First-principles data

DFT-r2SCAN gives a V(Cu)× center in Cu₄NiAl₃S₈ in P-4, tetragonal a change of the net moment by a vacancy of 0.03 μB.

DFT-r2SCAN predicts that a neutral Fe vacancy in MnFe4NiAl4 in R3m has a change of the net moment by a vacancy of -1.94 μB.

DFT-r2SCAN gives a V(Zn)× center in Zn₂GeS₄ in I-42m, tetragonal a change of the net moment by a vacancy of 2 μB.

DFT-r2SCAN predicts that a neutral Ca vacancy in Ca2Rh2Hg in Immm has a change of the net moment by a vacancy of -2.46 μB.